DFT results

LDA run on Cu₂CoI₄ [Fmm2, no. 42], +2.25% biaxial strain in the (001) plane finished: magnetization M = 0.00 μB/atom
HSE06 run on CoAg₂Cu [P4/mmm, no. 123] finished: magnetization M = 0.55 μB/atom